| Compound | Symmetry | Theory | Result |
|---|---|---|---|
| LiAg₂AlF₆ | Fm3̄m | r2SCAN | Ag 4d orbital occupancy per atom 10; occupied Ag 4d band center relative to the valence band maximum -0.41 eV; Al 3p orbital occupancy per atom 0.5; occupied Al 3p band center relative to the valence band maximum -4.90 eV; F 2p orbital occupancy per atom 5.7; occupied F 2p band center relative to the valence band maximum -3.67 eV |
| SrZr₄Te₈ | C2/m | r²SCAN+rVV10 | ρλ along the worst axis 838 ×10⁻¹⁶ Ω m² |
| C5H8CuO5 | P21/c | r²SCAN+rVV10 | single-crystal elastic constant C44 30.2 GPa; single-crystal elastic constant C55 11.3 GPa; single-crystal elastic constant C66 7.4 GPa; single-crystal elastic constant C15 2.2 GPa; single-crystal elastic constant C25 -0.8 GPa; single-crystal elastic constant C35 -9.5 GPa |
| ZrPdCuAl | P-3m1 | r2SCAN | average Bader charge of Zr 1.68 e; average Bader charge of Pd -1.76 e; average Bader charge of Cu -1.28 e; average Bader charge of Al 1.37 e |
| MnGa₂Br₈ | C2/m | r²SCAN+U+rVV10 | shear modulus μ 5.7 GPa; E-modulus 14.6 GPa; Poisson's ratio σ 0.28; density 4.10 g/cm^3; bulk modulus −V(∂P/∂V) 10.1 GPa; A^U 3.4 |
| Ba₂SrYO₄ | P2/m | r2SCAN | imaginary part of the dielectric constant due to interband transitions at 3 eV 0.38; imaginary part of the dielectric constant due to interband transitions at 5 eV 1.1 |
| C₁₀H₈N₂O | P1̄ | HSE06 | calculated minimum direct energy gap 3.23 eV; calculated SOC-corrected band gap 3.19 eV |
| Ba₂AgP₃ | Fmmm | HSE06 | calculated E_gap 0.00 eV |
| Pd₂BiSb | P6̄m2 | r2SCAN | unscreened intraband plasma energy 6.91 eV; lowest principal unscreened plasma frequency 6.60 eV; lowest-energy plasmon 14.09 eV; −Re(ε)/Im(ε) at a wavelength of 633 nm 1.1; opaque-surface solar absorptance α_sol 27 %; fraction of daylight transmitted by a 10-nm-thick film 29 % |
| Pt12ZnSb3 | P4/mmm | r2SCAN | Pt 5d contribution to N(E_F) in states per eV per Pt atom 0.44; Zn 3d contribution to N(E_F) in states per eV per Zn atom 0.002; Sb 5s contribution to N(E_F) in states per eV per Sb atom 0.042; Sb 5p contribution to N(E_F) in states per eV per Sb atom 0.30 |
| CuZn₂ | Cmcm | r2SCAN | small-sphere absorption in water over the 400–700 nm range 16 μm²/μm³; small-sphere absorption in water over the 700–1350 nm range 1.6 μm²/μm³ |
| Ag₆RhBr₁₂ | R3̄ | r²SCAN+rVV10 | Ag 4d orbital occupancy per atom 9.8; occupied Ag 4d band centre relative to E_F -3.14 eV; Rh 4d orbital occupancy per atom 7.8; occupied Rh 4d band centre relative to E_F -2.57 eV; Br 4p orbital occupancy per atom 5.4; occupied Br 4p band centre relative to E_F -2.70 eV |